DFT results

Ge dangling bond backed by Si_2Ge, with added O, in the interface region of SiO2 on a strain-relaxed Si0.5Ge0.5(001) substrate, within Si0.5Ge0.5, 0.9 Å from interface no. 1
functional: DFT-HSE06
remark: one site in one model; a lower structure may be missing; the passivant also bonds to other atoms; its rebonding leaves an atom further out short of a bond; this method missed its lab check
E(+1/0) − E_V, with E_V of Si0.5Ge0.5: 0.05 eV
E(0/-1) − E_V, with E_V of Si0.5Ge0.5: 0.77 eV